Simulation summary

[PBEsol] CaLa2O2, (101) thin film, approximately 12 Å thick, indexed in the ordered unit cell, with Nd on the outermost La sites: work function φ = 2.27 eV
[PBEsol] W4MoS6Te4, Cl_S (site 2 of 6) in a sheet, substitution level 1/18 (remark: doubtful): work function φ = 3.52 eV
[HSE06] Nb2GaC (niobium gallium carbide) (space group R-3m), (11-20)-oriented surface, 7.8 Å thick film: work function φ = 3.49 eV
[HSE06] WPt5Cu4 (space group P4/mmm), (110)-oriented surface, 3.9 Å thick film: work function φ = 5.07 eV
[optB88-vdW] Ti3Mo2Al (space group P4/mmm), (101) surface, 12.1 Å film: work function φ = 3.17 eV
[vdW-DF2] PdAgZn2 (space group P4/mmm), (110)-oriented surface, 8.0 Å thick film: work function φ = 4.30 eV
[HSE06] Ba2Pt2Al (space group R-3m), (11-20)-oriented surface, 8.7 Å thick film: work function φ = 2.39 eV
[r²SCAN+SOC] YScAu2Ga2 (space group P-3m1), (11-20)-oriented surface, 8.8 Å thick film: work function φ = 4.36 eV
[EV93] Hf5Zn (space group Cmmm), (010)-oriented surface, 19.4 Å thick film: work function φ = 3.45 eV
[r2SCAN] CaAuGa (space group C2/m), (110)-oriented surface, 7.8 Å thick film: work function φ = 4.34 eV
[LDA] RuAl3 (space group P42/mnm), (001) surface, 9.8 Å film: work function φ = 3.89 eV
[r²SCAN+SOC] LuPo (lutetium polonide) (space group Fm-3m), (110)-oriented surface, 13.0 Å thick film: work function φ = 3.33 eV
[HSE06] Pt (space group Fm-3m), (111) surface, 9.0 Å film: work function φ = 5.83 eV [experiment: work function 5.7 eV (single crystal, (111) face, photoemission)]
[HSE06] AgCu9 (space group P4/mmm), (101) surface, 5.1 Å film: work function φ = 4.29 eV
[SG4] CaNiSi2, (11-20) thin film, approximately 8 Å thick, indexed in the ordered unit cell, with La on the outermost Ca sites: work function φ = 3.51 eV
[HSE06] RhPd5 (space group Cmmm), (010)-oriented surface, 11.6 Å thick film: work function φ = 4.99 eV
[vdW-DF3-opt2] Zr2TiNi (space group P4mm), (110)-oriented surface, 6.5 Å thick film: work function φ = 3.98 eV
[HSE06] PdZn5 (space group Cmmm), (010) surface, 11.5 Å film: work function φ = 4.30 eV
[HSE06] Zr2Ni2In (space group Cmmm), (110)-oriented surface, 3.8 Å thick film: work function φ = 3.55 eV
[r2SCAN] Ir2Co3 (space group I4/mmm), (110)-oriented surface, 7.5 Å thick film (remark: doubtful): work function φ = 5.06 eV
[rev-vdW-DF2] TaMo10 (space group C2/m), (110)-oriented surface, 4.1 Å thick film: work function φ = 3.70 eV
[r²SCAN+SOC] InSn (space group Pmmn), (001)-oriented surface, 6.7 Å thick film (remark: doubtful): work function φ = 4.20 eV
[BLYP] CrIr2 (space group P-62m), (10-10)-oriented surface, 6.2 Å thick film: work function φ = 4.40 eV
[HSE06] CoGe (cobalt monogermanide) (space group Pnma), (001)-oriented surface, 6.0 Å thick film: work function φ = 4.63 eV